{"formula": "ordered GeS0.4Se0.8Te0.8", "sg": "P3m1, No. 156", "xc": "HSE06+D3(BJ)", "remark": "doubtful: it includes the strain energy of another functional's geometry", "formation energy [eV per atom]": -0.1}
{"formula": "GePtZn2", "sg": "P6_3/mmc, No. 194", "xc": "GGA-PBEsol", "volume [Å³ per atom]": 16}
{"formula": "CdCu2GeS3Se", "sg": "P1, No. 1", "case": "P1 order with 50% unlike pairs", "xc": "HSE", "calculated band gap [eV]": 1.4}
{"formula": "rock-salt OZn", "sg": "Fm-3m, No. 225", "case": "-1.5% uniaxial strain along [111]", "xc": "HSE", "calculated band gap [eV]": 2.7, "experimental value": "unstrained OZn (wurtzite): band gap 3.44 eV (direct, T up to about 10 K)"}
{"formula": "AgCuS3", "sg": "C2, No. 5", "xc": "GGA-PBEsol", "volume [Å³ per atom]": 18}
{"formula": "CuGaInO4", "sg": "R3m, No. 160", "xc": "MACE-MPA-0 (machine-learned potential)", "volume [Å³ per atom]": 12}
{"formula": "anti-ReO3-type NNa3", "xc": "GGA-PBEsol", "density of states within about 0.2 eV of the Fermi level [states/eV per atom]": 0.701, "mean Fermi velocity [10⁵ m/s]": 1.270, "shear modulus (Hill average) [GPa]": 12.34, "Young's modulus (Hill average) [GPa]": 31.40, "elastic constant C11 [GPa]": 57.68, "elastic constant C12 [GPa]": 5.67}
{"formula": "Hf3Pd4Si4", "sg": "Immm, No. 71", "xc": "HSE", "remark": "doubtful: the average over energy may be far from the value at the Fermi level itself, and can even change the other way", "density of states within about 0.4 eV of the Fermi level [states/eV per atom]": 0.223}
{"formula": "Cu4STe3", "sg": "P4mm", "case": "on the lattice of Fe4STe3", "xc": "LDA", "density of states within about 0.2 eV of the Fermi level [states/eV per atom]": 0.553}
{"formula": "CHf2Tl MAX phase", "case": "-1.5% uniaxial strain along [0001]", "xc": "GGA-PBEsol", "density of states within about 0.2 eV of the Fermi level [states/eV per atom]": 0.252, "energy relative to the unstrained cell [meV/atom]": 3.465, "uniaxial stress, positive in tension [GPa]": -3.701}
{"formula": "Ga3N2P", "sg": "R3, No. 146", "xc": "PET-OMat-S (machine-learned potential)", "volume [Å³ per atom]": 15}
{"formula": "B7N2P5", "sg": "I-4m2, No. 119", "xc": "LAK", "hole mass (harmonic mean over directions) [m_e]": 0.309}
{"formula": "N2SeTi2", "sg": "P-3m1, No. 164", "xc": "r²SCAN", "bulk modulus [GPa]": 164}
{"formula": "Hf2ZrCo", "sg": "Cmc21", "case": "-2.4% uniaxial strain along [100], other dimensions held", "xc": "HSE", "density of states within about 0.2 eV of the Fermi level [states/eV per atom]": 0.730, "energy relative to the unstrained cell [meV/atom]": 7.485, "uniaxial stress, positive in tension [GPa]": -5.356}
{"formula": "La4N2O3", "sg": "C2/m", "case": "+1.6% biaxial strain in the (001) plane", "xc": "r²SCAN", "energy relative to the unstrained cell [meV/atom]": 3.969, "mean in-plane stress, positive in tension [GPa]": 2.166}
{"formula": "Fe2Mn2Pd3", "sg": "Imm2, No. 44", "case": "+2.25% shear strain between [100] and [010]", "xc": "r²SCAN", "remark": "doubtful: it relaxed to a cell whose proportions differ from the given one's by over 8%", "magnetic moment [μB per atom]": 2.1}